[revTPSS] rhombohedral SnGeSeTe (space group R3m, No. 160), neutral Sn on the Ge site (SnGe), 28-atom cell, from the pure elements (remark: doubtful: it includes the strain energy of another functional's geometry): formation energy = -0.3 eV
[DFT (PBE)] tetragonal magnesium zinc oxide Mg3ZnO4 (space group P-42m, No. 111), neutral Mg vacancy (VMg) (site 2 of 2), under -1% of biaxial strain in the (001) plane, 32-atom cell, from the pure elements: formation energy = 8.3 eV
[DFT (r2SCAN)] PdS2, neutral S-on-Pd antisite in a sheet, 24-atom cell, S-rich: formation energy = 1.2 eV
[DFT (PBE)] Ge2SiN4 (space group Cc), neutral Ge interstitial, 28-atom cell, from the pure elements (remark: doubtful: it includes the strain energy of another functional's geometry): formation energy = 8.6 eV
[r2SCAN+rVV10] Mo3ReTe8 (space group Pmm2), neutral Te vacancy (site 4 of 4), 24-atom cell, from the pure elements: formation energy = 3.0 eV
[PET-OMat-S (machine-learned potential)] tetragonal hafnium tantalum niobium carbide HfTaNbC3 (space group I4mm, No. 107), neutral Nb vacancy (VNb), 30-atom cell, from the pure elements: formation energy = 4.6 eV
[DFT (PBE)] monoclinic scandium indium aluminum nitride Sc4InAl3N8 (space group C2/m, No. 12), neutral H interstitial (H(i)), 48-atom cell, from the pure elements: formation energy = 1.5 eV
[vdW-DF] calcite-type InBO3, neutral In vacancy (VIn), 40-atom cell, from the pure elements (remark: doubtful: it includes the strain energy of another functional's geometry): formation energy = 9.0 eV
[DFT-LDA] Al2Se3 (space group R3), neutral Se interstitial, 30-atom cell, Al-rich (remark: doubtful: it includes the strain energy of another functional's geometry): formation energy = 1.9 eV
[DFT (PBEsol)] D019 YAl3 (space group P63/mmc), neutral Y vacancy, 24-atom cell, Y-rich: formation energy = 3.2 eV
[AM05] trigonal GeSi5 (space group P3m1, No. 156), neutral F interstitial (F(i)), 24-atom cell, Ge-rich (remark: doubtful: it includes the strain energy of another functional's geometry): formation energy = -1.4 eV
[DFT (PBEsol)] rhombohedral yttrium scandium gallium nitride Y2ScGaN4 (space group R3m, No. 160), neutral Y vacancy (VY) (site 2 of 2), 32-atom cell, from the pure elements: formation energy = 8.4 eV